A silicon monovacancy (VSi) in beta-Si3N4 (charge 0, spin 1, about Cs symmetry, nucleus: N with 3 Si at 1.74 Å, 2.79 Å from the atom with the most spin, mean of 2 alike) was studied in r2SCAN on HSE06 geometries, where its quadrupolar coupling constant CQ for nitrogen-14 equals -2.17 MHz and its local spin population from Voronoi analysis equals 0.035 electrons.